First-principles data

gaseous NCO, name: the neutral radical of the isocyanato ligand by binary-encounter-Bethe (BEB) theory on G0W0 levels//ωB97X-D3(BJ) (remark: this method missed its lab check) => total electron ionization (EI) cross-section maximum 4.41 Å²
gaseous PtCl2(tmeda), name: dichloro(tetramethylethylenediamine)platinum by binary-encounter-Bethe (BEB) theory on G0W0 levels//ωB97X-D3(BJ) (remark: not checked against measurements) => total electron ionization (EI) cross-section maximum 38.4 Å², electron ionization (EI) cross-section peak energy 71 eV
gaseous GaMe(SMe), name: (methanethiolato)(methyl)gallium by binary-encounter-Bethe (BEB) theory on G0W0 levels//ωB97X-D3(BJ) (remark: this method missed its lab check) => total electron ionization (EI) cross-section maximum 14.1 Å²
gaseous AlCl2(OSiMe3), name: dichloro(trimethylsiloxo)aluminium by binary-encounter-Bethe (BEB) theory on G0W0 levels//ωB97X-D3(BJ) (remark: this method missed its lab check) => total electron ionization (EI) cross-section maximum 23.2 Å²